Calculated properties

bare W(110), reaction Ru(acac)2(CO)2 → C12H13O6Ru* + H* (by C-H scission; Ru(acac)2(CO)2 = bis(acetylacetonato)dicarbonylruthenium), 1.48 nm² cell by RPBE//r2SCAN+rVV10 (remark: r2SCAN+rVV10 missed its lab check on barriers; a lower path may exist; crowded by its periodic images; the adsorbed molecule has a nearly broken bond) → reaction barrier from the adsorbed state 1.06 eV
gaseous BF3(OH2), name: aquatrifluoroboron by CCSD(T)//ωB97X-D3(BJ) (remark: not checked against measurements; not a one-electron transition, so may not be a spectrum's first strong band) → anion VDE (anion is a weakly bound complex of fragments) 6.24 eV
Ti-doped t-ZrO2 (P42/nmc, 6.25% Ti on cation sites), in-plane lattice fixed to the polar phase's (111) plane at +2% biaxial strain, most stable orientation of this phase, one Zr30Ti2O64 special quasirandom structure by r2SCAN meta-GGA (remark: not checked against measurements; the tetragonal cell is distorted, and is tetragonal only on average) → average high-frequency dielectric constant ε∞ 5.08
the gas-phase reaction YPhCl2 → YCl2 + Ph by r2SCAN-D4//PBE0-D3(BJ) (remark: not checked against measurements) → BDE at 298 K 314.5 kJ/mol